Calculated properties

PBEsol on HSE06 geometries predicts that a Si dangling bond (backed by three Si) with added F (charge 0; 0.1 Å into the Si from the interface; nearest its centre are F at 0.8 Å, Si at 0.8 Å and Si at 2.7 Å) in a stack of SiO2 on Si(001) (model 3) (remark: atoms' shifts narrowly missed their lab check; one small model of the interface) has a defect-induced Si 2p XPS binding energy shift in the initial-state approximation, averaged over 2 atoms located 4.2 Å from the center of the defect of 0.03 eV, an initial-state Si 2p binding energy shift due to the defect, for a single atom 4.3 Å from the defect centre of 0.02 eV and an initial-state O 1s binding energy shift due to the defect, for a single atom 4.5 Å from the defect centre of -0.06 eV.